Computed values

Q: What does DFT-r2SCAN give for CaPbSn2O6 (No. 38)?
A: The ΔE_f is -2.0 eV/atom.

Task: estimate the SevenNet-l3i5 (machine-learned potential) result for Fe2CoPt7Ni4 (P4mm).
Answer: K_0 180 GPa

Q: What does DFT-HSE06 give for Ca2Pd3Al4Ge (P-4m2)?
A: The DOS near E_F (about ±0.4 eV) is 0.382 states/eV per atom.

Q: What does DFT-r2SCAN give for ScPdSi(001) surface (No. 62) (14.9 Å thick)?
A: The mean NN distance is 2.564 Å, the height difference between the highest and lowest nuclei in the film is 13.50 Å and the minimum atomic pair distance r_min is 2.417 Å.

Q: What does r2SCAN+rVV10 give for I substituting for Te (site 3 of 4) in TaMo3S4Te4 (Pm) (1 in 8)?
A: The DOS near E_F (about ±0.4 eV) is 0.231 states/eV per atom.

Task: estimate the DFT-r2SCAN result for MgCe2Ni2(100) surface (No. 127) (3.7 Å thick).
Answer: DOS near E_F (about ±0.2 eV) 0.857 states/eV per atom, spin polarisation in the vicinity of the Fermi level 47.93 % and highest spin moment of any atom 0.965 μB

Q: What does DFT-r2SCAN give for a neutral missing Bi atom (v_Bi) (site 3 of 3) in Sc3Bi2Se (No. 12) (36-atom supercell, referenced to the pure elements)?
A: The defect formation energy is 2.8 eV.

Q: What does rev-vdW-DF2 give for a Ge-on-Sn substitution (Ge_Sn) (next to 3 S and 3 Te) in Sn2S3Te (No. 156) (1/8 substitution)?
A: The DOS near E_F (about ±0.4 eV) is 0.344 states/eV per atom.